Simulation summary

Q: What does PBEsol give for RbMg4P2Sb (space group #123)?
A: The ΔEf is -0.5 eV/atom.

Task: estimate the PET-OMat-S (machine-learned potential) result for Al3As2Sb (space group #157).
Answer: ΔEf -0.3 eV/atom

Q: What does r2SCAN+D3(BJ)-ATM give for ordered Mg0.75Zn0.25Se0.25Te0.75 (space group #160)?
A: The ΔEf is -1.0 eV/atom.

Q: What does PET-MAD-S 1.6 (machine-learned potential) give for HfTiSi2 (space group Amm2)?
A: The ΔEf is -0.8 eV/atom.